With DD-r2SCAN, we obtain for Se on O's site in monoclinic HfO2 in P21/c (on the O site with 3 Hf neighbours at a mean 2.08 Å, net spin 0 μB at charge +2 and 1 μB at charge +1) (remark: it has rearranged away from the named sites; a lower electronic state was found; one charge is never the lowest (negative U); from an extrapolated curve; such barriers missed their lab check, and real ones can be far lower) a classical electron capture barrier at charge +2 from the configuration coordinate diagram of 0.43 eV.